We ran DFT-HSE06 on Cr in an interstitial position (Crᵢ) in ordered Ga₀.₁₂₅Al₀.₈₇₅N [Cm] (ordered alloy) and found that its nearest-neighbour distance d_NN of Cr (neighbour: N), charge +3 is 2.01 Å, its nearest-neighbour distance d_NN of Cr (neighbour: N), charge +2 is 2.07 Å, its nearest-neighbour distance d_NN of Cr (neighbour: N), charge +1 is 2.12 Å and its nearest-neighbour distance d_NN of Cr (neighbour: N), charge 0 is 1.95 Å. We ran DFT-HSE06 on a Cr-for-Sc substitution (Cr_Sc) in ordered Sc₀.₁₂₅Al₀.₈₇₅N [Cm] (ordered alloy) and found that its nearest-neighbour distance d_NN of Cr (neighbour: N), charge -2 is 2.10 Å and its Cr displacement from the ideal lattice site, charge state -2 is 0.20 Å. When a Cr-for-B substitution (Cr_B) in BN [F-43m] is calculated with DD-RSH-CAM (remark: this charge state isn't settled), the nearest-neighbour distance d_NN of Cr (neighbour: N), charge -2 is 1.87 Å and the Cr displacement from the ideal lattice site, charge state -2 is 0.00 Å. When interstitial Cr in alpha-Si3N4 [P31c] is calculated with DFT-r2SCAN, the nearest-neighbour distance d_NN of Cr (neighbour: N), charge +3 is 2.06 Å, the nearest-neighbour distance d_NN of Cr (neighbour: N), charge +2 is 2.14 Å, the nearest-neighbour distance d_NN of Cr (neighbour: N), charge +1 is 2.26 Å, the nearest-neighbour distance d_NN of Cr (neighbour: N), charge -1 is 2.33 Å and the nearest-neighbour distance d_NN of Cr (neighbour: N), charge -3 is 2.23 Å.